r2SCAN on r2SCAN+rVV10 geometries predicts that a surface Mo atom (bonded to 10 Mo, and to Hf of the adsorbate; 0.1 Å below the adsorbate-free surface's top heavy atom) beside intact adsorbed Hf(OMe)4 on pristine Mo(110) (coverage 0.89 per nm²) has a Q_Bader of Mo (ground state) of -0.33 e and a Mo Bader charge (core-hole state, incl. hole charge) of -0.79 e.